1. C1 N4 Si2 [Aea2, no. 41], Ta interstitial (Taᵢ): HSE06 (remark: a lower state may be missing; a charge may not be stable; a further charge may be stable; the carriers may be the host's own; this method missed its lab check) highest thermodynamically stable charge state 4 e
2. ordered In₀.₂₅Al₀.₇₅As [P4̄3m, no. 215], Hf replacing Al (HfAl), ordered phase of the alloy: HSE06 (remark: a further charge may be stable; this method missed its lab check) highest thermodynamically stable charge state 1 e, lowest stable defect charge state 0.00 e